Simulation summary

amorphous Si4O5N2, reaction Si-O + HBr → Si-Br + H-O of one molecule with one Si-O bond, lowest found in a search over such bonds by r2SCAN on r2SCAN+rVV10 geometries (remark: the same calculation in r2SCAN+rVV10 missed its lab check on reaction energies; a learned potential made the glass) => product-state energy with the free molecule plus empty glass as the zero of energy (negative = more stable) -0.10 eV